compound	symmetry	method	remark	meta-GGA (r2SCAN) adsorption energy for *S [eV]
Cu8Pt	P-1, no. 2	r2SCAN	−1.31 eV and −1.46 eV on other faces	-1.51